DFT results

Calculations on H on O's site in amorphous Ta2O5 with HSE06 (remark: this method missed its lab check; a learned potential made the glass) yield a spread (1σ) across sites of the vertical defect level above Ev for charge 0 to +1 of 0.47 eV.

With r²SCAN+rVV10, we obtain for melt-quenched amorphous Si0.69Mg0.23B0.08O1.6N0.08 (remark: a learned potential made the glass) a density ρ of 2.448 g/cc, a tensile modulus of 74.541 GPa, an average cation coordination of 4.050, an average distance between bonded atoms of 1.716 angstrom and a per-atom formation energy of -2.815 eV/atom.

With r²SCAN+rVV10, we obtain for melt-quenched amorphous Ge5Sb58S37 (at.%) (remark: a learned potential made the glass; this method failed its lab check; its conductivities tend to be low) an Allen-Feldman thermal conductivity at 100 K of 0.145 W m⁻¹ K⁻¹, an Allen-Feldman thermal conductivity at 150 K of 0.155 W m⁻¹ K⁻¹, an Allen-Feldman thermal conductivity at 200 K of 0.159 W m⁻¹ K⁻¹, an Allen-Feldman thermal conductivity at 250 K of 0.161 W m⁻¹ K⁻¹, an Allen-Feldman thermal conductivity at 400 K of 0.164 W m⁻¹ K⁻¹ and an Allen-Feldman thermal conductivity at 500 K of 0.165 W m⁻¹ K⁻¹.

Calculations on melt-quenched amorphous Ta2O5–TiO2–BaO (60 mol% Ta2O5, 24 mol% TiO2, 16 mol% BaO) with r²SCAN+rVV10 (remark: a learned potential made the glass) yield a specific heat capacity in the harmonic approximation at 500 K of 0.374 J/(g K) and a specific heat capacity in the harmonic approximation at 600 K of 0.388 J/(g K).

Calculations on an antimony substitutional on aluminum (Sb_Al) in melt-quenched amorphous Al40O60 (site-to-site average) with HSE06 (remark: this method failed its lab check; a learned potential made the glass) yield a (+/2+) CTL above the VBM of 2.52 eV, a (+/2+) CTL below the CBM of 2.95 eV, a (0/+) CTL above the VBM of 1.74 eV, a (0/+) CTL below the CBM of 3.72 eV, a (-/0) CTL above the VBM of 4.95 eV and a (-/0) CTL below the CBM of 0.51 eV.

With r²SCAN+rVV10, we obtain for amorphous Si71P18Ge11 oxide (remark: a learned potential made the glass; this method failed its lab check; its conductivities tend to be low) an Allen-Feldman thermal conductivity at 100 K of 0.410 W m⁻¹ K⁻¹, an Allen-Feldman thermal conductivity at 150 K of 0.551 W m⁻¹ K⁻¹, an Allen-Feldman thermal conductivity at 200 K of 0.647 W m⁻¹ K⁻¹, an Allen-Feldman thermal conductivity at 250 K of 0.716 W m⁻¹ K⁻¹, an Allen-Feldman thermal conductivity at 400 K of 0.841 W m⁻¹ K⁻¹ and an Allen-Feldman thermal conductivity at 500 K of 0.888 W m⁻¹ K⁻¹.

With r²SCAN with HSE06's shift, we obtain for melt-quenched amorphous H29N16Si55 (ρ = 1.936 g/cm³) (remark: a learned potential made the glass; this method failed a lab check: refractive index) an optical constant n at 633 nm of 2.967.

Calculations on amorphous Si69Al31 oxynitride with 24% N with a learned potential yield a density ρ of 2.614 g/cc, a number density of atoms of 78.178 atoms/nm³ and a mean coordination of the cations of 4.053.

Calculations on melt-quenched amorphous B44H30N26 (ρ = 2.040 g/cm³) with r²SCAN with HSE06's shift (remark: a learned potential made the glass; this method failed a lab check: refractive index) yield an optical constant n at 633 nm of 2.156.

Calculations on amorphous B50Mg40Si10 oxide with r²SCAN+rVV10 (remark: a learned potential made the glass) yield an average B Born effective charge Z* of 2.10 e, an average Mg Born effective charge Z* of 2.04 e, an average O Born effective charge Z* of -1.61 e and an average Si Born effective charge Z* of 3.14 e.

With r²SCAN+rVV10, we obtain for melt-quenched amorphous SiO2–Na2O (82.4 mol% SiO2, 17.6 mol% Na2O) (remark: a learned potential made the glass; this method failed its lab check; its conductivities tend to be low) an Allen-Feldman thermal conductivity at 600 K of 0.980 W m⁻¹ K⁻¹.

Calculations on melt-quenched amorphous HfO2–La2O3–Al2O3 (76.5 mol% HfO2, 14.8 mol% La2O3, 8.6 mol% Al2O3) with r2SCAN (remark: a learned potential made the glass) yield a low-frequency dielectric constant of 18.531.

With r²SCAN+rVV10, we obtain for melt-quenched amorphous Al2O3–Y2O3–SiO2 (42.1 mol% Al2O3, 23.1 mol% Y2O3, 34.7 mol% SiO2) (remark: a learned potential made the glass) an electronic dielectric constant εel of 2.97 and an εs of 10.3.

Calculations on amorphous Si55Y38Al7 oxide with HSE06 (remark: a learned potential made the glass) yield a calculated band gap including tail states of 5.745 eV.

With r²SCAN+rVV10, we obtain for amorphous Zr54La26Al20 oxide (remark: a learned potential made the glass) a density ρ of 5.344 g/cc, a tensile modulus of 115.682 GPa, an average cation coordination of 6.200, an average distance between bonded atoms of 2.197 angstrom and a per-atom formation energy of -3.623 eV/atom.

Calculations on melt-quenched amorphous Si0.6B0.4O0.72N0.72 with r²SCAN+rVV10 (remark: a learned potential made the glass) yield a specific heat capacity in the harmonic approximation at 500 K of 1.05 J/(g K) and a specific heat capacity in the harmonic approximation at 600 K of 1.14 J/(g K).